When the gas-phase reaction ZnHMe → ZnMe + H is calculated with a collision-limit estimate on PBE0-D3(BJ) (remark: not checked against measurements), the log10 of an upper bound on the high-pressure rate constant in s⁻¹ at 200 °C is -18.3, the log10 of an upper bound on the high-pressure rate constant in s⁻¹ at 300 °C is -12.2 and the log10 of an upper bound on the high-pressure rate constant in s⁻¹ at 400 °C is -7.9.
When an O atom (bonded to 3 In and 1 Zn at 1.92 to 2.39 Å) in a-InGaZnO (In:Ga:Zn = 1:2:1) (pristine, quenched model 3) is calculated with HSE06 on r2SCAN geometries (remark: such values missed their lab check; a learned potential made the glass; the sign means little, as η is near 1), the electric quadrupole coupling constant C_Q of the O-17 nucleus is 1.97 MHz.
When the reaction MoCl2Br3(g) → MoClBr3(g) + Cl(g) is calculated with CCSD(T)//ωB97X-D3(BJ) (remark: not checked against measurements; some of this molecule's thresholds have a large triples correction), the bond dissociation energy at 0 K is 1.85 eV.
When neutral loss of OH on electron ionization of gaseous Sc(OH)2 (products: Sc(OH)⁺ + OH + 2 e⁻) is calculated with r2SCAN-D4//ωB97X-D3(BJ) (remark: not checked against measurements), the 0 K thermochemical threshold energy is 11.34 eV.
We ran LAK on r2SCAN geometries on an O atom (bonded to 1 Ga and 2 Zn; 3.15 Å from the defect) at an O vacancy (charge 0; the missing O was bonded to 1 Ga and 2 Zn; nearest metals Zn at 1.3 Å, Ga at 1.8 Å, Zn at 2.8 Å, Ga at 3.0 Å and Zn at 3.1 Å) in amorphous GaZnO_x (Ga/Zn = 2/1) (remark: such values missed their lab check; a learned potential made the glass; includes a lasting rearrangement of the glass) and found that its electric quadrupole coupling constant C_Q of the O-17 nucleus is -4.14 MHz.
We ran ωB97M(2)//PBE0-D3(BJ) on the gas-phase reaction [ZnMe(NEtMe)]2 → 2 ZnMe(NEtMe) (remark: not checked against measurements) and found that its 298 K dissociation enthalpy is 134.4 kJ mol⁻¹.
When the gas-phase reaction BH2(OSiMe3) → BH2 + OSiMe3 is calculated with PBE0-D3(BJ) (remark: not checked against measurements), the bond dissociation enthalpy at 298 K is 620.1 kJ mol⁻¹ and the reaction entropy at 298 K and 1 bar is 163 J/(mol K).
We ran r2SCAN with HSE06 band edges on a ruthenium substitutional on yttrium in YAG (yttrium aluminium garnet) and found that its zero-phonon line for electron capture in charge state +1 is 3.72 eV, its lattice relaxation energy for electron capture by the +1 charge state is 1.24 eV, its average phonon energy for electron capture in charge state +1 is 63 meV, its lower bound on the HR factor for electron capture at charge +1 is 19.7, its classical barrier for electron capture by multiphonon emission at a center of charge +1 is 1.24 eV and its emission FWHM at 300 K for electron capture in charge state +1 is 0.72 eV.
We ran spin-polarized r2SCAN+rVV10 on geometries relaxed without spin on a shorted BaTiO3-based FeCAP (P4mm phase, (001) orientation) with Cr(001) electrodes (17 cation planes thick, ending in BaO, bcc Cr strained to fit the film, abrupt single-domain model, polarity named as it started) (remark: the same calculation in HSE06 missed its lab check; the film lost most of its polarization as it relaxed; carriers spilled into the film in r2SCAN+rVV10, so barriers and fields reflect a pinned band edge, not the interface; rough, as the potential in the film isn't linear) and found that its n-type SBH (polarization away from the interface) is -0.45 eV, its Schottky barrier for electrons Φ_Bn (P toward the contact) is -0.43 eV, its φ_Bp at the interface where P points from the electrode into the film is 2.60 eV and its hole barrier height for polarization directed toward the interface is 2.58 eV.
We ran ωB97M-V/SMD//B3LYP-D4 with no outer waters on aqueous [Zn(C6H4NO2)(H2O)4]⁺ (octahedral, singlet, ligand bound by 1 carboxyl O and 1 ring N; ligand, in any protonation state: picolinate) and found that its Zn IAO atomic charge is 1.56 e, its intrinsic atomic orbital charge on the picolinate ligand is -0.82 e, its mean IAO partial charge on the H₂O ligands is 0.06 e and its IAO charge on the most positive H is 0.435 e.
We ran PBEsol on HSE06 geometries on a titanium substitutional on silicon paired with hydrogen in an interstitial position in beta-trisilicon tetranitride (charge 0, spin 1/2, about Cs symmetry, nucleus: Ti with 5 N at 1.91 to 2.54 Å and 1 H at 2.32 Å, part of the defect and with the most spin) (remark: transition-metal guests' couplings missed their lab check; the orbital term is left out, and may be large) and found that its A_dip(⁴⁷Ti) (A∥ = A_iso + 2A_dip) is 11.1 MHz.
We ran RPBE at r2SCAN's lattice on oxygen in an interstitial position in zincblende SiGe (an ordered alloy, charge 0, Cs symmetry, local vibrational mode: the 2nd highest of 2) and found that its harmonic vibrational frequency (64-site supercell, single k-point) is 478 cm^-1.
We ran LC-ωPBE + transition-state theory with a kT/h prefactor on an O vacancy near the monoclinic-HfO2(001)/amorphous-SiO2 interface (6.0 Å into the amorphous SiO2 from interface 1, total charge 0, reaction: Si-Si + a free H atom → Si• + H-Si, or a bridge of H) (remark: one path at one site in one model; not checked against measurements) and found that its log10 of the ZPE-corrected reverse rate constant in s⁻¹ at 125 °C is 7.0 and its log10 of the ZPE-corrected reverse rate constant in s⁻¹ at 400 °C is 9.7.
When a rutile TiO2 supercell (8 formula units) with 1 B and 1 Ta substituting for Ti atoms (stress-free P1 structure, lowest-energy arrangement identified) is calculated with r2SCAN+rVV10 (remark: not checked against measurements), the mean bond distance around Ti is 1.936 Å, the smallest nearest-neighbor distance around Ti is 1.778 Å, the effective number of nearest neighbors around Ti is 5.5, the maximum atomic displacement of Ti relative to its ideal position is 0.17 Å, the mean bond distance around Ta is 1.977 Å and the smallest nearest-neighbor distance around Ta is 1.894 Å.
When gaseous SnMe3(GeH3) (name: (germyl)trimethyltin) is calculated with ωB97X-D3(BJ), the zero-point energy is 3.595 eV.
We ran DFT (PBEsol) on Pca2₁ Hf0.5Zr0.5O2 with 3.12% Ba on cation sites, compensated by vacancies on 1.56% of O sites ((001) layer strained biaxially by -3%, random alloy modelled by a single Zr16Hf15BaO63 SQS, no domain walls, long axis as 1 and polarization direction as 3, fluorite taken as the nonpolar reference) (remark: not checked against measurements; functionals disagree widely) and found that its clamped-film piezoelectric coefficient d33,f along the film normal is -1.63 pm/V.
We ran harmonic transition-state theory on RPBE//rev-vdW-DF2 on SiHF3* dissociation to SiHF2* + F* at the (0001) surface of ruthenium (remark: the path may rise further; it probably has a faster way to split; only an estimate, as no saddle converged; the reactant is unbound in this method, so this means little) and found that its log10 of the forward rate constant in s⁻¹ at 200 °C is -0.4, its log10 of the forward rate constant in s⁻¹ at 300 °C is 1.7 and its log10 of the forward rate constant in s⁻¹ at 400 °C is 3.2.
We ran r2SCAN+rVV10 on wurtzite Al0.75Sc0.25N with Ti on 8.33% of the cation sites and C on 8.33% of the anion sites (stress-free, one quasi-random Al32Sc12Ti4C4N44 cell, single domain) and found that its clamped-ion piezoelectric constant e33 is -0.55 C/m2, its e33^int is 3.14 C/m2 and its unrelaxed-ion elastic constant C33 is 369 GPa.
When silicon in an interstitial position in t-zirconium(IV) oxide is calculated with r2SCAN with HSE06 band edges (remark: a lower state may be missing; the guest may have taken a host atom's site), the zero-phonon line for hole capture in charge state 0 is 4.37 eV, the lattice relaxation energy for hole capture by the 0 charge state is 0.61 eV, the mean phonon energy ħω for hole capture at q = 0 is 64 meV, the lower bound on the electron–phonon coupling strength (Huang–Rhys S) for hole capture at defect charge 0 is 9.6, the classical barrier height E_b for nonradiative h⁺ capture at q = 0 is 5.78 eV and the emission linewidth at 300 K for hole capture by the 0 charge state is 0.51 eV.
We ran r2SCAN meta-GGA on an H atom (neighbours Ga at 1.66 Å (which has 3 O), In at 2.04 Å (4 O); nearest O at 2.69 and 2.80 Å) at an O vacancy holding two H (charge +2; as one H on metal and a hydroxyl; the missing O was bonded to 1 In, 1 Ga and 1 Zn; nearest metals In at 2.0 Å, Ga at 2.0 Å, Zn at 2.5 Å, Zn at 2.9 Å and Ga at 2.9 Å) in melt-quenched amorphous InGaZnO4 (quench rate 3 K/ps) (remark: such values missed their lab check, which had only other elements; a learned potential made the glass) and found that its ²H C_Q is 0.078 MHz and its electric field gradient asymmetry parameter is 0.04.
When a Zn atom (bonded to 5 O; 2.59 Å from the defect) at interstitial H (charge +1; as a hydroxyl; nearest metals Zn at 2.4 Å, Zn at 2.5 Å, Zn at 2.6 Å, Zn at 2.8 Å and Zn at 2.9 Å) in a-InGaZnO (In:Ga:Zn = 1:3:6) is calculated with r2SCAN meta-GGA (remark: such values missed their lab check; a learned potential made the glass; includes a lasting rearrangement of the glass), the ⁶⁷Zn quadrupole coupling constant (C_Q) is -29.0 MHz and the electric field gradient asymmetry parameter is 0.85.
When the gas-phase reaction ZnCl(NHEt) → ZnHCl + HN=CHMe is calculated with ωB97M-V//PBE0-D3(BJ) (remark: not checked against measurements), the enthalpy of reaction at 298 K is 85.8 kJ mol⁻¹, the ΔG (298 K, 1 bar) is 44 kJ mol⁻¹, the ΔG (500 K, 1 bar) is 14 kJ mol⁻¹ and the ΔG (700 K, 1 bar) is -16 kJ mol⁻¹.
When EtCOOH adsorbed on TiN(111), with a full layer of O in the places of the next N (1.08 intact molecules per nm²) is calculated with r2SCAN+rVV10 (remark: not checked against measurements; an idealized termination; at best metastable, as a reacted form is lower in r2SCAN+rVV10; a bond of the surface opens), the E_ads (negative for stable adsorption) is -0.84 eV.
When an added C atom (bonded to 1 N at 1.32 Å and 3 Ti at 1.99 to 2.34 Å; in the electrode's outer plane) at interstitial C (in the electrode's outer plane) in a stack of amorphous HfO2 capacitor with TiN(001) electrodes and 5.2 excess O atoms per nm² is calculated with r2SCAN ΔSCF (remark: atoms' shifts narrowly missed their lab check; one small model of the interface; the stack has a lower, rebuilt form; includes a wider rearrangement of the stack; atoms move off their sites; the oxide's binding energies are probably too high), the E_B(C 1s) relative to E_F, calibrated to one measured peak is 283.21 eV.